| compound | symmetry | system | method | remark | result |
|---|---|---|---|---|---|
| Mg2Ti3O2N3 | I4/mmm | (001) surface, slab: large | RPBE | - | adsorption energy of CO by RPBE -0.33 eV |
| Co2ZnGa4Ge(111) surface | P2 | - | RPBE | relaxed again to a volume 8% larger than its try's | adsorption energy of CO by RPBE -1.59 eV |
| TbNiSn(101) surface | Pnma | - | RPBE | - | adsorption energy of CO by RPBE -1.84 eV |
| Nb8N9 | I-4m2 | (001) surface, slab: large | RPBE | - | adsorption energy of CO by RPBE -0.32 eV |
| Ni3BeAlSi | P3m1 | - | RPBE | - | adsorption energy of CO by RPBE -0.97 eV |
| Ta4Pd2C3(0001) surface | P-3m1 | - | RPBE | - | adsorption energy of CO by RPBE -0.75 eV |
| Zr2SiAsSe2 | P-4m2 | (001) surface, slab: large | RPBE | - | adsorption energy of CO by RPBE -0.06 eV |
| In3Te2 | R-3m | (0001) surface | RPBE | - | adsorption energy of CO by RPBE -0.01 eV; adsorption energy of COOH by RPBE 0.53 eV; adsorption energy of CO less that of COOH by RPBE -0.54 eV |
| Zn3RuW4O16(010) surface | P2/c | - | RPBE | - | adsorption energy of CO by RPBE -2.33 eV; adsorption energy of H2O by RPBE -0.83 eV; adsorption energy of CO less that of H2O by RPBE -1.50 eV |
| LaThPd2As2O2(102) surface | P4mm | slab: large | RPBE | - | adsorption energy of CO by RPBE -0.30 eV |
| Ba2PdGaSiP(111) surface | Pmm2 | - | RPBE | - | adsorption energy of CO by RPBE -1.13 eV |
| PbBi8Sc7Te24(0001) surface | R3m | - | RPBE | - | adsorption energy of CO by RPBE -0.01 eV |
| LuHf2IrGeAs(001) surface | Pmmn | slab: large | RPBE | - | adsorption energy of CO by RPBE -0.51 eV |
| Mo3C(001) surface | P4/nmm | slab: large | RPBE | - | adsorption energy of CO by RPBE -1.01 eV |
| Fe3Rh(001) surface | P4/nmm | slab: large | RPBE | - | adsorption energy of CO by RPBE -1.48 eV |
| YPd4AgHg(010) surface | Cmmm | slab: large | RPBE | - | adsorption energy of CO by RPBE -0.81 eV |